Computed values

| compound | symmetry | functional | result |
|---|---|---|---|
| CaAcOs2N4 | I4/mmm | r²SCAN | enthalpy of formation -0.7 eV/atom |
| monoclinic HfMgY2O6 | P21/c | r²SCAN | C46 6.3 GPa |
| triclinic CrLa6Ge2S14 | P1 | r²SCAN | spacing between the uppermost valence band and the next one of like spin 1.11 eV |
| Pd5Cu2Te | I4/mmm | r²SCAN | color coordinate L* 81; CIELAB red-green coordinate a* 1; b* value 4; C* (CIELAB color) 4 |